amorphous Ga-Zn-O with Ga:Zn = 1:2, Ga atom (bonded to 4 O; 3.04 Å from the defect) at interstitial H (charge +1; as a hydroxyl; nearest metals Zn at 2.3 Å, Zn at 2.5 Å, Ga at 2.6 Å, Zn at 2.8 Å and Zn at 2.9 Å)
functional: r²SCAN
remark: such values missed their lab check; a learned potential made the glass
quadrupole coupling C_Q of ⁷¹Ga: -11.9 MHz
field-gradient asymmetry η: 0.81

ligand exchange reaction [Ce(H<sub>2</sub>O)<sub>8</sub>]³⁺ + NO<sub>3</sub>⁻ → [Ce(NO<sub>3</sub>)(H<sub>2</sub>O)<sub>7</sub>]²⁺ + H<sub>2</sub>O in water, ligand, in any protonation state: nitrate
functional: PBE0-D3(BJ)/SMD//B3LYP-D4 with no outer waters
remark: the same calculation in ωB97M-V/SMD missed its lab check; the method's mean absolute error on like measurements is 10.0 log units
log10 of the binding constant at 25 °C: 2.3

CoI<sub>2</sub>* dissociation to CoI* + I* on the CoSi<sub>2</sub>(110) surface exposing both Co and Si
functional: harmonic transition-state theory on optB88-vdW//rev-vdW-DF2
remark: the same calculation in rev-vdW-DF2 missed its lab check on barriers; DFT didn't follow the whole path
log10 of the forward rate constant in s⁻¹ (200 °C): 11.5
log10 of the forward rate constant in s⁻¹ (300 °C): 11.7
log10 of the forward rate constant in s⁻¹ (400 °C): 11.9
log10 of the backward rate constant in s⁻¹ (300 °C, per site at unit coverages): 3.8

amorphous In-Ga oxide (In:Ga = 2:1), O atom (of those within 4 Å) whose 1s level changes most at an O vacancy (charge 0)
functional: LAK on r²SCAN geometries
remark: such values missed their lab check; a learned potential made the glass; some sites may ionize in a larger cell; some sites aren't minima in HSE06; some sites include a lasting rearrangement of the glass
size of the quadrupole coupling C_Q of ¹⁷O (mean over the 8 sites where it's bonded to 3 In and 1 Ga): 2.58 MHz
size of the quadrupole coupling C_Q of ¹⁷O (mean over the 3 sites where it's bonded to 4 In): 3.03 MHz
size of the quadrupole coupling C_Q of ¹⁷O (mean over the 5 sites where it's bonded to 1 In and 2 Ga): 4.05 MHz

monoclinic zirconium oxide, N on the O site neighboring Si on the Zr site (N<sub>O</sub>–Si<sub>Zr</sub>), net charge +2, oxygen site of coordination number 3, defect symmetry C1
functional: RPBE at r²SCAN's lattice
bond length N-O (at the defect): 1.377 Å
mean distance from Si to 3 O neighbours (for the defect's Si): 1.732 Å

hydroxylated m-HfO<sub>2</sub>(-111) with terminal and bridging OH coverages of 2.3 and 2.3 nm⁻², surface Hf atom (bonded to 6 O, and to Cl of the adsorbate; 1.5 Å below the adsorbate-free surface's top heavy atom; one of 2 alike) beside reacted SiMeCl3 (split into CH3Cl2Si (on Hf and O) and Cl (on Hf)), surface coverage 0.76 nm⁻²
functional: PBEsol ΔSCF on r²SCAN+rVV10 geometries
remark: its lab check passed, but had no case like this; its calibration, in a metal, may not carry over; other products may be lower; less sure for a transition metal in a compound
core-level Hf 4f7/2 binding energy (from the vacuum level of the adsorbate-free surface, calibrated to one measured line): 21.05 eV

C on Si's site with added H near the interface of SiO2 on 4H-SiC(11-20), 0.9 Å into the 4H-SiC from interface 1
functional: HISS
remark: one site in one model; not checked against measurements
binding energy (positive if bound) relative to a free H atom (charge +1 before and after): 4.47 eV
binding energy (positive if bound) relative to a free H atom (charge -1 before and after): 3.80 eV
binding energy (positive if bound) relative to a free H atom (Fermi level at the VBM of 4H-SiC): 4.47 eV
binding energy (positive if bound) relative to a free H atom (Fermi level at mid-gap of 4H-SiC): 2.71 eV
binding energy (positive if bound) relative to a free H atom (Fermi level at the CBM of 4H-SiC): 3.80 eV

cubic yttrium(III) oxide, N on the O site neighboring a H interstitial defect (N<sub>O</sub>–H<sub>i</sub>), charge +1, spin 1/2, about C1 symmetry, nucleus: H with 1 N at 1.04 Å and 3 Y at 2.43 to 2.66 Å, part of the defect, 1.04 Å from the atom with the most spin
functional: r²SCAN on HSE06 geometries
remark: this charge is never the stable one
isotropic ¹H hyperfine coupling a: -44.7 MHz
axial ¹H hyperfine coupling b (A∥ = a + 2b): 23.6 MHz
net spin on the atom (in its Voronoi cell): 0.040 electrons

atom of nickel replacing scandium at the coincidence interface joining the (111) face of Al<sub>3</sub>Sc to the (0001) face of titanium, A = 0.87 nm² per solute, coincidence lattice of 1:4 surface meshes, azimuthal rotation 0°, Ti strained by -1.6% and -1.6%
functional: r²SCAN
remark: not checked against measurements; an idealized interface, with no sites tried inside the Ti; the conductor would break within itself first
free-surface segregation energy from a substitutional site in bulk Al3Sc (negative if bound) (solute on the Ti fracture surface): 0.86 eV

wurtzite AlN co-doped with In (12.5% of cation sites) and La (12.5% of cation sites), zero stress, single Al<sub>36</sub>In<sub>6</sub>La<sub>6</sub>N<sub>48</sub> SQS, lowest-energy unconstrained switching path found, 48 f.u. reversed
functional: r²SCAN+rVV10
remark: not checked against measurements
switching barrier: 46.7 meV per formula unit

slab model of the antipolar orthorhombic Pbca Hf<sub>0.5</sub>Zr<sub>0.5</sub>O<sub>2</sub> (100) surface (free-standing, 6 cation layers), hkl relative to a 10.0 Å × 5.2 Å × 5.1 Å cell, alternating Hf and Zr cation planes, each surface covered with 2 NH<sub>3</sub> per 27 Å² cell
functional: one-shot HSE06 on r²SCAN+rVV10 orbitals and geometries
remark: not checked against measurements; the bare film is only metastable; sensitive to the arrangement of H
change in ionisation energy from the bare film (from the bulk band edge, mean of both faces): -3.21 eV

hexagonal lanthanum(III) oxide, Cr on the La site (Cr<sub>La</sub>), total magnetic moment 5 μB for q = -2 and 4 μB for q = -3
functional: HISS
remark: one charge is never the lowest (negative U); the spin is unsure; it has rearranged away from the named sites; this method missed its lab check
transition level above valence band (-2/-3): 5.46 eV
transition level below conduction band (-2/-3): 0.43 eV

hydrogen-terminated GaN(000-1) surface, reaction B(C2H5)3(g) + H* → B(C2H5)2* + C2H6(g) (exchange with a surface group; the molecule's C atom bonds to the surface group's H atom, and the rest of the molecule stays on the surface) at a surface N atom, θ(H) = 3/4, in-plane cell area 1.05 nm²
functional: r²SCAN+rVV10
remark: not checked against measurements
reaction energy (from the separated reactants to the separated products): -0.96 eV
reaction energy (from the separated reactants to the adsorbed products, before desorption): -1.28 eV
desorption energy of the gaseous product: 0.32 eV

fluorite calcium difluoride, Pt interstitial defect (Pt<sub>i</sub>), best-case growth conditions for incorporation, μ_Pt = 0 eV with the elemental standard state as zero
functional: r²SCAN with HSE06 band edges
remark: a lower state may be missing; not checked against measurements
formation energy with Fermi level at valence band top (charge +1): 1.79 eV
formation energy with Fermi level at valence band top (charge 0): 6.50 eV
formation energy with Fermi level at valence band top (charge -1): 13.36 eV
formation energy with Fermi level at valence band top (charge -2): 19.31 eV
formation energy with Fermi level in mid gap: 6.50 eV

(110) facet of NiF<sub>2</sub>, reaction Ni* + F* + Ga(NMe2)3(g) → Ni(NMe2)* + GaF(NMe2)2(g) at a top Ni atom (originally bonded to 5 F), periodic surface cell, 1.20 nm² in area
functional: rev-vdW-DF2//r²SCAN+rVV10
remark: not checked against measurements
reaction energy of the ligand's uptake: 0.18 eV

4H-SiC (space group P63mc), interstitial Au, 4H polytype, charge +2, spin 1/2, about Cs symmetry, nucleus: Si with 4 C at 1.84 to 1.89 Å, 1.84 Å from the atom with the most spin, mean of 2 alike
functional: PBEsol on HSE06 geometries
remark: the isotropic part lacks core polarization
isotropic ²⁹Si hyperfine coupling a: 14.1 MHz
axial ²⁹Si hyperfine coupling b (A∥ = a + 2b): 0.32 MHz

Nb4N3 (space group I4/mmm), Cr on Nb's site, the lowest of the inequivalent sites
functional: RPBE on r²SCAN geometries
remark: not checked against measurements
solution energy (against bulk Cr and bulk Nb): 1.34 eV

the reaction CH3CH(CH3)OH* → CH3C(CH3)OH* + H* on Ir(111) precovered with 2.9 PF3 per nm², 1.03 nm² cell
functional: RPBE//rev-vdW-DF2
remark: any barrier to entering the layer is left out
energy of the transition state relative to the gas-phase reactant: 1.00 eV

Ge(111), with one H on each top Ge atom, after adsorbing 6.4 H per nm², 1.25 nm² cell
functional: RPBE//r²SCAN+rVV10
remark: a rebuilt layer, which a real surface needn't reach; r2SCAN+rVV10 missed its lab check on level shifts
shift of the vacuum level from the unmodified surface (against the potential deep in the slab): 0.01 eV

wurtzite ZnO with S on 4.17% of the anion sites, stress-free, Zn48O46S2 cell, lowest unconstrained path found for polarization reversal in 48 formula units
functional: LDA
remark: not checked against measurements
switching barrier: 63.8 meV per formula unit

O-site N with added H close to the a-Al<sub>2</sub>O<sub>3</sub>/a-InGa<sub>3</sub>Zn<sub>2</sub>O<sub>8</sub> interface, in the amorphous InGa<sub>3</sub>Zn<sub>2</sub>O<sub>8</sub>, 0.2 Å away from interface 1
functional: HISS
remark: one site in one model; a metastable level in HSE06; the passivant doesn't stay bonded at the defect; a nearby site is lower; a lower state of another sort isn't counted; includes a wider rearrangement of the stack; an unsure charge correction; its depth differs with its charge; the same calculation in HSE06 missed its lab check
transition level above valence band of amorphous InGa3Zn2O8 (+4/+3): 2.56 eV

gas-phase dissociative electron attachment e⁻ + Pd(OH)(hfac) → Pd(hfac)⁻ + OH, hfac: hexafluoroacetylacetonato
functional: PBE0-D3(BJ)//ωB97X-D3(BJ)
remark: not checked against measurements
thermochemical threshold energy at 0 K: 0.58 eV

elementary step SiH<sub>3</sub>N(CH<sub>3</sub>)<sub>2</sub>(ads) → SiH<sub>2</sub>N(CH<sub>3</sub>)<sub>2</sub>(ads) + H(ads) on CsCl-structured RuSi(110) terminated by both Ru and Si, at a trimethylenemethane precoverage of 2.1 nm⁻², 0.97 nm² cell, tmm: trimethylenemethane
functional: harmonic transition-state theory on rev-vdW-DF2
remark: this method missed its lab check on clean surfaces' barriers; an adsorbed state may be short-lived; it may split as it lands; may be too fast, as any rise to the separated fragments isn't counted
log10 of the forward rate constant in s⁻¹ (200 °C): 10.2
log10 of the forward rate constant in s⁻¹ (300 °C): 10.8
log10 of the forward rate constant in s⁻¹ (400 °C): 11.2

SiH<sub>3</sub>OCH(CH<sub>3</sub>)<sub>2</sub>(ads) → CH<sub>3</sub>CH(CH<sub>3</sub>)O(ads) + SiH<sub>3</sub>(ads) on mixed-terminated (Si/Ti) Ti<sub>5</sub>Si<sub>3</sub>(0001)
functional: optB88-vdW//rev-vdW-DF2
remark: not checked against measurements; the program warned about an electronic state
reaction energy (each species adsorbed separately): -1.24 eV